Computed values

## BaSrCd4O6 (C2/m)
GGA-PBEsol results
E_f: -1.6 eV/atom

## In3Ga2As5 (P4/mmm)
r²SCAN results
E_f: 0.0 eV/atom

## Mg2Zr2PdAuIn2 (P-4m2)
GGA-PBEsol results
E_f: -0.4 eV/atom

## Nb2Fe3Pt3 (Pmmm)
r²SCAN results
E_f: -0.4 eV/atom

## Mg2La2Sb2N (I4/mmm)
r2SCAN+D3(BJ)-ATM results
E_f: -1.2 eV/atom

## MnAu9Cu2 (P4/mmm)
PET-OMat-S (machine-learned potential) results
E_f: 0.0 eV/atom

## La4Y4SnGe3O2 (Amm2)
GGA-PBEsol results
E_f: -1.5 eV/atom

## TaIr (Pnma)
PET-OMat-S (machine-learned potential) results
E_f: -0.6 eV/atom

## SnHgZn2S4 (I-42m)
r²SCAN results
E_f: -0.5 eV/atom

## C22H12Te4 (P-1)
rev-vdW-DF2 results
remark: doubtful: it includes the strain energy of another functional's geometry
E_f: 0.2 eV/atom

## Ba2Ir3Pt (Cm)
BLYP results
remark: doubtful: it includes the strain energy of another functional's geometry
E_f: -0.4 eV/atom

## In4STe5 (C2/m)
BEEF-vdW results
remark: doubtful: it includes the strain energy of another functional's geometry
E_f: -0.2 eV/atom

## Na2SnCl4I2 (I4/mmm)
WC results
remark: doubtful: it includes the strain energy of another functional's geometry
E_f: -1.2 eV/atom

## C6H7ClO3 (P1)
rVV10 results
E_f: -0.3 eV/atom

## Tl2TaSCl5 (I4mm)
GGA-PBEsol results
E_f: -1.2 eV/atom

## Ta2Co7 (C2/m)
GGA-PBEsol results
remark: doubtful: it relaxed to a cell whose proportions differ from the given one's by over 8%
E_f: -0.2 eV/atom

## TmMn2Ge2 (I4/mmm)
PET-OMat-S (machine-learned potential) results
E_f: -0.5 eV/atom

## Cu4InSn2Sb (Pmm2)
PET-OMat-S (machine-learned potential) results
E_f: 0.0 eV/atom

## TaW6Ti (P4/mmm)
rev-vdW-DF2 results
E_f: -0.1 eV/atom

## V7AlN2 (Fm-3m)
revTPSS results
remark: doubtful: it includes the strain energy of another functional's geometry
E_f: -0.6 eV/atom

## Sc5C3N (P63mc)
BEEF-vdW results
E_f: -0.7 eV/atom

## NbPdAg (I4mm)
r²SCAN results
E_f: 0.0 eV/atom

## MgSnP2O8 (C2/m)
r²SCAN results
E_f: -2.5 eV/atom

## VWSiC3 (P3m1)
BLYP results
remark: doubtful: it includes the strain energy of another functional's geometry
E_f: 0.1 eV/atom

## Ag2TiWO6 (R3)
RPA@r2SCAN results
E_f: -1.9 eV/atom

## TaP (tantalum phosphide) (P6_3/mmc)
r²SCAN results
E_f: -0.5 eV/atom

## Ca2CdSb2 (Cmc2_1)
SevenNet-l3i5 (machine-learned potential) results
E_f: -0.8 eV/atom

## La2PtPd (Pmc21)
r²SCAN results
E_f: -1.1 eV/atom

## Na5PO4Te (P4/nmm)
MACE-MPA-0 (machine-learned potential) results
E_f: -1.9 eV/atom

## PbMg2O3 (Immm)
HSE results
E_f: -2.1 eV/atom

## Cd3ZnS3Se (P4/mmm)
GGA-PBEsol results
E_f: -0.5 eV/atom

## Fe2Mn7 (P-62m)
PET-OMat-S (machine-learned potential) results
E_f: 0.0 eV/atom